Calculated properties

| Formula | Symmetry | System | Functional | Surface energy σ [J m⁻²] |
|---|---|---|---|---|
| P3 Pd7 Sr2 Zn1 | No. 119 | (114) face | r²SCAN | 1.11 |
| Ca1 Fe2 I8 | No. 164 | (101̄2) face | r²SCAN | 0.08 |
| Ir1 Ti6 Zn1 | No. 200 | (321) face | r²SCAN | 2.11 |
| Ga5 Pd2 Sc5 | No. 71 | (010) face | r²SCAN | 1.29 |
| Ge1 O32 Si7 Zn16 | No. 8 | (221̄) face | r²SCAN | 0.88 |
| Nb1 Sn1 Ti2 | No. 63 | (130) face | r²SCAN | 1.93 |
| Rh1 Sc1 Zn1 | No. 63 | (130) face | r²SCAN | 1.35 |
| Ca1 O6 U2 | No. 164 | (011̄1) face | r²SCAN | 0.67 |
| YZrPd6 | P4/mmm | (112) surface | r²SCAN | 1.71 |
| Ga4 Ni1 Zn1 | No. 140 | (100) face, spin polarisation off | RPBE | 0.67 |
| As16 Cd4 Cr1 In7 Sn4 | No. 82 | (105) face | r²SCAN | 0.67 |
| Mg3BeS4 | I-42m | (110) surface | r²SCAN | 0.65 |
| Ga2 Nd2 Te1 | No. 166 | (0001) face | r²SCAN | 1.03 |
| Ca1 O12 Sr3 Ti4 | No. 6 | (021) face | r²SCAN | 1.24 |
| Al3 Gd1 | No. 194 | (0001) face | r²SCAN | 1.39 |
| Fe3 Ir2 | No. 12 | (001) face | r²SCAN | 2.67 |